GaN(10-10) surface without adsorbates, recoil ejection of Ga from the surface, outward normal impulse on the gallium atom, bound to the surface via 3 nitrogen neighbors and recessed 0.26 Å from the highest atom, recoil energy 10.3 eV, one trajectory in a 0.99 nm² cell at 0 K
functional: r²SCAN molecular dynamics
outward normal displacement of Ga at t = 9.87 fs: 0.52 Å
outward normal displacement of Ga at t = 21.14 fs: 1.05 Å
outward normal displacement of Ga at t = 34.19 fs: 1.58 Å
outward normal displacement of Ga at t = 46.35 fs: 2.03 Å
outward normal displacement of Ga at t = 62.44 fs: 2.56 Å
outward normal displacement of Ga at t = 79.28 fs: 3.05 Å